Compound & Space group & Functional & Result \\
\hline
MgAl$_{2}$Te$_{4}$ & #111 & r²SCAN & mass density 4.276 g/cm^3; average nearest-neighbor distance ⟨d$_{NN}$⟩ 2.669 angstrom; cell length a 5.987 angstrom; unit-cell parameter c 6.378 angstrom; avg. NN distance at the Al site (4 neighbors) 2.650 angstrom \\
RbZnAuS$_{2}$ & #67 & HSE06 & mass density 5.268 g/cm^3; average nearest-neighbor distance ⟨d$_{NN}$⟩ 2.568 angstrom; cell length a 6.168 angstrom; unit-cell edge length b 13.29 angstrom; unit-cell parameter c 6.338 angstrom; avg. NN distance at the Zn site (4 neighbors) 2.387 angstrom \\